transition-state theory on optB88-vdW//r2SCAN+rVV10 predicts that the reaction O-H* + HfCl4 → O-HfCl3* + HCl at a full inhibitor layer of aniline (bound by aniline + OH* → C6H6N* + H2O; 4.3 per nm²), less one molecule per cell, on amorphous InGaZnO4 with 6.9×10¹⁴ OH/cm² (1.16 nm² cell, gas at 10 Pa) (remark: not checked against measurements; from a constrained structure, not a true saddle; one patch of a glass that a learned potential made; the slab has a lower form; with estimated vibrations) has an Arrhenius activation energy referenced to the adsorbed state at 250 °C of 0.92 eV, a log10 of the first-order rate constant for reaction of the adsorbed species, in s⁻¹, at 250 °C of 4.3 and a base-10 logarithm of the reactive sticking coefficient, 250 °C of -2.1.